First-principles data

LDA predicts that CsNO$_2$ (Cm) (remark: without LO-TO splitting) has an ω$_{max}$(Γ) of 1322 1/cm.
PET-OMat-S (machine-learned potential) gives Li$_9$NSe$_3$ (Pm-3m) a lowest ω$_{opt}$(Γ) (< 0 if imaginary) of 121.5 1/cm.
PBEsol+D3(BJ) predicts that CsRb$_2$KS$_2$ (P-4m2) (+2.4% [100] uniaxial strain) has a calculated E$_g$^dir of 2.257 eV.
HSE06 predicts that BaSrC$_2$O$_6$ (P2$_1$/m) has a formation energy from the elements of -2.36 eV/atom.
LDA predicts that TiZrSSe$_3$ (P3m1) has a density of states within about 0.2 eV of the Fermi energy of 0.179 states/eV per atom.
PET-OMAD-S (machine-learned potential) gives Zr$_2$TaSe$_4$Te$_2$ (C2/m) a highest Γ-point phonon frequency of the simulation cell of 250.4 1/cm.
r2SCAN gives Na3ScY2O6 (#12) a lowest ω$_{opt}$(Γ) (< 0 if imaginary) of 120.2 1/cm, an ε$_∞$ (isotropic average) of 3.420 and a n$_{avg}$ (long-wavelength limit, mean over directions) of 1.849.
PBEsol gives HfRu2Sb2 (I4/mmm) a formation energy from the elements of 0.10 eV/atom.